Cr₂(SO₄)₃ (space group No. 148) by r²SCAN+U -> shear modulus of elasticity 45.4 GPa, E 110 GPa, Poisson coefficient 0.21, density ρ 3.08 g/cm^3, incompressibility K 63.6 GPa, universal elastic anisotropy (A_U) 0.54; vs measured: density 3.012 g/cm³ (powder)
BaRu₂Ge₂ (barium ruthenium germanide) (space group No. 70) by r2SCAN -> shear modulus of elasticity 38.8 GPa, E 104 GPa, Poisson coefficient 0.33, density ρ 7.45 g/cm^3, incompressibility K 99.5 GPa, universal elastic anisotropy (A_U) 0.88
intermetallic Sc₂InAl₂ (space group No. 65) by r2SCAN -> shear modulus of elasticity 56.6 GPa, E 138 GPa, Poisson coefficient 0.22, density ρ 4.33 g/cm^3, incompressibility K 81.5 GPa, universal elastic anisotropy (A_U) 0.32
K2S3O6 (space group Pnma) by r2SCAN -> shear modulus of elasticity 8.7 GPa, E 22.6 GPa, Poisson coefficient 0.30, density ρ 2.34 g/cm^3, incompressibility K 17.9 GPa, universal elastic anisotropy (A_U) 0.54; vs measured: density 2.308 g/cm³